Compound & Case & Theory & Remark & log10(rate on TiN(100) / rate on SiO2) at 250 °C \\
\hline
bare TiN(100) vs. amorphous SiO2 (4.1 OH nm⁻²) & initial uptake of MoCl5 after the inhibitor (tert-butyl)(dimethylamino)dimethylsilane (100 Pa; a full layer wherever it stays), p_precursor = 10 Pa & transition-state theory on r2SCAN+rVV10 (no better than guessing on published processes) & this method missed its lab check on sticking probabilities; first steps on ideal surfaces, not a film's selectivity; one patch of a glass that a learned potential made; the slab has a lower form; this approach missed its lab check on selectivity & 11.6 \\